Computed values

r²SCAN+rVV10 with HSE06 band edges predicts that Ruddlesden-Popper Ba2ZrS4(001) with an orthorhombic Mo2C(111) overlayer (remark: this method failed a lab check: a barrier's change between two metals on one substrate) has a Schottky barrier to the conduction band of -0.728 eV and a Schottky barrier to the valence band of 2.09 eV.
r²SCAN+rVV10 with HSE06 band edges gives palmierite-type Sr3V2O8(01-12) with an orthorhombic PtGe2(010) overlayer (remark: this method failed a lab check: a barrier's change between two metals on one substrate) a Schottky barrier to the conduction band of 0.718 eV and a Schottky barrier to the valence band of 4.51 eV.
r²SCAN+rVV10 with HSE06 band edges gives Fm-3m Au(111) on Cmc21 Si2N2O(010) (remark: this method failed a lab check: a barrier's change between two metals on one substrate) a Schottky barrier to the conduction band of 4.63 eV and a Schottky barrier to the valence band of 2.02 eV.
r²SCAN+rVV10 predicts that orthorhombic AuSn4(110)/B1 KI(110) has a shortest nearest-neighbour distance across the interface of 3.29 Å and an interface dipole of 0.603 eV.